Computed values

With r2SCAN, against HSE06's band edges, we obtain for Sb on Te's site in Zn5Te4Se (C2) a defect's deepest level, from the nearer band edge of 0.53 eV, a defect's acceptor level, above the valence-band top of 0.53 eV, a defect's classical barrier to capture of 2.73 eV and a peak energy of the acceptor's emission of 1.42 eV.
With r2SCAN+rVV10, we obtain for mercury arsenide (HgAs2) (P-3m1, No. 164) a shear modulus of 12 GPa and a Young's modulus of 31 GPa.
Calculations on OsAs2Se (P21/c, No. 14) with r2SCAN yield a volume of 19.7 Å³ per atom.
With r2SCAN, we obtain for yttrium nickel rhodium antimonide (Y3Ni2RhSb3) (Imm2, No. 44) a formation energy of -1.01 eV per atom.